Computed values

When a random distribution of interstitial boron in copper dialuminide (space group I4/mcm, tetragonal) (11.9 defects per 100 lattice sites) is calculated with DFT-PBEsol (remark: the interstitials may not be on their most stable site), the smallest nearest-neighbour separation between boron atoms is 3.00 Å, the d_min(B–Cu) is 2.07 Å, the d_min(B–Al) is 2.04 Å, the smallest nearest-neighbour separation between copper atoms is 2.35 Å, the d_min(Cu–Al) is 2.36 Å and the smallest nearest-neighbour separation between aluminum atoms is 2.49 Å.

When randomly placed interstitial B atoms in Al3Sc (space group Pm-3m) (2.9 per 100 lattice sites) is calculated with DFT-PBEsol, the smallest nearest-neighbour separation between boron atoms is 3.09 Å, the d_min(B–Sc) is 2.18 Å, the d_min(B–Al) is 2.06 Å, the smallest nearest-neighbour separation between scandium atoms is 3.87 Å, the d_min(Sc–Al) is 2.76 Å and the smallest nearest-neighbour separation between aluminum atoms is 2.80 Å.